Calculated properties

[r2SCAN meta-GGA] Y5HfN5 (C2/m), (0 0 1) surface: surface energy per unit area = 1.47 J/m^2
[r2SCAN meta-GGA] Sc4ZrO (C2/c), (010) surface: work function φ = 3.41 eV
[G₀W₀@r²SCAN] SrMg2Pd (Cmcm), start: r²SCAN: quasiparticle renormalization factor Z at E_F from G₀W₀ on top of r²SCAN = 0.70, G0W0/r2SCAN relative band narrowing at E_F = 4 %, occupied quasiparticle bandwidth from one-shot GW on r2SCAN = 6.17 eV
[DFT (HSE06)] Magnéli phase tetravanadium heptoxide, start: HSE06: HSE06 generalized Kohn–Sham gap underlying the G₀W₀ calculation = 0.92 eV
[r2SCAN meta-GGA] Ti2Ge (P-62m): photon-energy span of the hyperbolic band = 0.00 eV, C* (CIE L*C*h) = 9, CIELAB lightness = 73, a* (CIE 1976 L*a*b*) = 9, b* = 2, smallest principal plasma frequency ħω_p = 1.65 eV
[r2SCAN meta-GGA] mercuric sulfate (Pmn2_1), (0 1 1) surface: surface energy per unit area = 0.26 J/m^2
[HSE06 hybrid DFT] SrSbO2Cl (Cmcm): theoretical minimum direct band gap = 4.33 eV
[r2SCAN meta-GGA] Fe8Ga2Si (C2/m): magnetization M = 1.84 μB/atom